{"formula": "Cs6Cu3FeTa2Se4S8", "sg": "No. 70", "case": "v_Cu× center, under copper-rich conditions", "xc": "r²SCAN", "defect formation enthalpy ΔHf [eV]": 1.59}
{"formula": "AgInAl2As2S2", "sg": "No. 115", "xc": "r²SCAN+rVV10", "modulus of elasticity in shear [GPa]": 25, "Young's modulus E [GPa]": 67}
{"formula": "WB", "sg": "No. 62", "case": "H_i center", "xc": "r²SCAN", "remark": "in a cell of 16 atoms", "binding energy of an extra hydrogen atom to the host lattice [eV]": -1.68, "V(host + one H atom) − V(host) [Å³]": 2.4}
{"formula": "CsLaCu4As4", "sg": "P4/mmm", "xc": "r²SCAN", "crystallographic density Dx [g cm⁻³]": 6.45, "energy above the convex hull of competing phases [meV atom⁻¹]": 40, "atomization energy per atom [eV per atom]": 3.69, "density of states at the Fermi level [per eV per atom]": 0.45}
{"formula": "SrCaCuO2I2", "sg": "No. 104", "xc": "r²SCAN+U+rVV10", "volume per atom [Å^3/atom]": 23.3}
{"formula": "Zr4MnBi2", "sg": "No. 140", "case": "v_Zr× center, under zirconium-rich conditions", "xc": "r²SCAN", "defect formation enthalpy ΔHf [eV]": 2.41}
{"formula": "Ti3Fe3Al2", "sg": "No. 166", "xc": "r²SCAN", "average vacancy-set energy [eV]": 2.07}
{"formula": "PtSbAs", "sg": "No. 61", "xc": "r²SCAN+rVV10", "magnetization M [Bohr magnetons per atom]": 0.00}
{"formula": "GdAg24InAl6F48", "sg": "No. 1", "xc": "HSE06", "calculated VBM–CBM gap [eV]": 2.82}
{"formula": "Sr3PtSn2O9", "sg": "No. 14", "xc": "r²SCAN", "volume per atom [Å^3/atom]": 13.0}
{"formula": "TaNb2N3 (10-10)", "sg": "No. 187", "xc": "r²SCAN", "E_surf [J/m^2]": 2.94}
{"formula": "Li3In7P8 (100)", "sg": "No. 119", "xc": "r²SCAN+rVV10", "E_surf [J/m^2]": 0.77}